Simulation summary

| formula | symmetry | case | theory | remark | result |
|---|---|---|---|---|---|
| orthorhombic NiAuSn₂(100) surface | Pmmn, No. 59 | d_slab = 7.7 Å | HSE06 hybrid DFT | - | calculated bandgap 0.0 eV |
| cubic MgIrRhAl | F4̄3m, No. 216 | neutral Al-on-Rh antisite defect, supercell size: 32 atoms, reference: pure elements | PET-MAD-S 1.6 (machine-learned potential) | - | formation energy E_f 0.9 eV |
| monoclinic PtNi₂(100) surface | C2/m, No. 12 | d_slab = 15.4 Å | DFT-LDA | - | vacuum work function 4.8 eV |
| monoclinic CaYCuTe₃(010) surface | P2₁/m, No. 11 | d_slab = 8.4 Å | DFT-LDA | doubtful: it includes the strain energy of another functional's geometry | surface energy per unit area 0.7 J/m^2 |
| Ga2Al4P3As3 | Pm | neutral Ga-on-Al antisite (site 1 of 4), 24-atom cell, from the pure elements | GGA-PBEsol | - | formation energy E_f 0.3 eV |
| In3PSb2 | Cm | (010) surface, 20.1 Å film | HSE06 hybrid DFT | - | E_vac − E_CBM 4.0 eV |
| orthorhombic TiIr₂ | Cmmm, No. 65 | - | PET-MAD-S 1.6 (machine-learned potential) | - | Voigt–Reuss–Hill shear modulus 147.1 GPa; VRH-averaged elastic modulus E 368.6 GPa; Poisson's ratio (Voigt–Reuss–Hill average) 0.253; v_L (polycrystal) 5.198 km s⁻¹; shear sound speed (polycrystalline) 2.990 km s⁻¹; θ_D from elastic constants 405.0 K |
| RuRh2NiAl4 | Amm2 | Co substituting for Ni, 1 in 4 | r2SCAN meta-GGA | - | length of lattice vector a 4.154 Å; lattice parameter b 5.949 Å; c-axis lattice parameter 8.309 Å; doped-site bond distance d_avg, averaged over the 8 nearest neighbours 2.523 Å; volume change per atom -0.225 % |
| hexagonal HfCrAlC | P6̄m2, No. 187 | neutral vacancy on the Hf sublattice, 32-site supercell | GGA-PBEsol | - | electronic density of states near the Fermi level (within about 0.4 eV) 0.671 states/eV per atom; near-E_F spin polarization 20.89 %; total magnetic moment per cell 8.335 Bohr magnetons; largest local magnetic moment (spin contribution) 1.531 Bohr magnetons |
| monoclinic CoRuCu₁₀ | Cm, No. 8 | - | HSE12 | - | electronic density of states near the Fermi level (within about 0.4 eV) 0.295 states/eV per atom; near-E_F spin polarization -19.01 %; largest local magnetic moment (spin contribution) 2.100 Bohr magnetons |
| tetragonal YZr₄N₄(001) surface | I4/m, No. 87 | d_slab = 9.1 Å | GGA-PBEsol | - | electronic density of states near the Fermi level (within about 0.2 eV) 0.496 states/eV per atom |
| trigonal GaAl₅As₄Sb₂ | P3m1, No. 156 | - | HISS | - | calculated largest E_g near the Fermi energy 0.877 eV; calculated gap between the highest occupied and lowest unoccupied levels 0.877 eV |